optB88-vdW//r²SCAN+rVV10 gives the reaction Hf(OtBu)4 → Hf(OtBu)3* + OtBu* (Hf(OtBu)4 = tetrakis(tert-butoxo)hafnium) at a full inhibitor layer of butanal (bound by butanal → C4H7O* + ½ H2; 3.8 per nm²), less one molecule per cell, on bare Ru(0001) slab (1.57 nm² periodic slab model) (remark: not checked against measurements; the inhibitors move aside, over an unknown barrier) a reaction energy (from the separated reactants to the adsorbed products) of -0.63 eV.